Computed values

Crystal  Space group  System  Functional  Result
Ti2Co2Cd  P4/mbm  -  DFT-PBE  maximum site-projected spin moment 0.000 Bohr magnetons
GaSe (gallium selenide)  -  2D slab  HSE06@PBE  ionization potential 6.3 eV
MgCu2-type SrAl2  Fd-3m, cubic  -  LDA (VWN)  electronic DOS in a window of about ±0.2 eV centered on the Fermi energy 0.496 states/eV per atom
B3NP2  Imm2  +2% biaxial strain in the (100) plane  DFT-PBEsol  average volume per atom 10 A^3/atom